TaNb2CN2 (C2), +2.4% biaxial strain in the (100) plane by LDA (remark: doubtful) → strain energy per atom 23.58 meV atom⁻¹
ordered ZnTe0.75S0.25 (Cm), +2% uniaxial deformation along [010] by CHGNet 0.3.0 (machine-learned potential) → strain energy per atom 1.072 meV atom⁻¹, σ (uniaxial, tension positive) 0.619 GPa
GaIn3Te2Se2 (F222), under biaxial strain of +1.5% in the (010) plane, other dimensions fixed by GGA-PBE → strain energy per atom 2.216 meV atom⁻¹, mean biaxial stress (tension positive) 0.792 GPa
TiHfCaBaO6 (I-4), under biaxial strain of -4.5% in the (001) plane, other dimensions fixed by PW91 (remark: doubtful: it includes the strain energy of another functional's geometry) → strain energy per atom 147.8 meV atom⁻¹
ordered Al0.5In0.5N (R-3m), uniaxial strain ∥ [0001]: +2.25%, transverse dimensions constant by GGA-PBE → strain energy per atom 7.317 meV atom⁻¹, σ (uniaxial, tension positive) 9.490 GPa
copper indium diselenide (Pmn2_1), (010) plane strained biaxially by +1% by GGA-PBE → strain energy per atom 1.329 meV atom⁻¹, mean biaxial stress (tension positive) 0.880 GPa
ordered GaTe0.5Se0.5 (P-6m2), (0001) plane strained biaxially by -3% by PET-OMat-S+D3(BJ) (machine-learned potential) → strain energy per atom 15.61 meV atom⁻¹, mean biaxial stress (tension positive) -3.231 GPa
In2GaAl2N5 (R3m), -2.4% biaxial strain in the (0001) plane by PET-OMAD-S+D3(BJ) (machine-learned potential) → strain energy per atom 16.13 meV atom⁻¹, mean biaxial stress (tension positive) -9.026 GPa
In3Ga3N4Sb2 (Cm), +3% biaxial strain in the (100) plane, other dimensions held by MACE-MPA-0 (machine-learned potential) → strain energy per atom 11.59 meV atom⁻¹, mean biaxial stress (tension positive) 2.542 GPa
cubic perovskite CsCdF3 (Pm-3m), +1% biaxial strain in the (111) plane by PET-OMat-S (machine-learned potential) → strain energy per atom 0.940 meV atom⁻¹, mean biaxial stress (tension positive) 0.788 GPa
GeSi2O6 (C2), (001) plane strained biaxially by +1.6% by rigid-ion Morse (force field) → strain energy per atom 1.593 meV atom⁻¹, mean biaxial stress (tension positive) 1.126 GPa
SnS (Pnma), +2% uniaxial strain along [001], other dimensions held by GGA-PBEsol → strain energy per atom 1.118 meV atom⁻¹, σ (uniaxial, tension positive) 0.812 GPa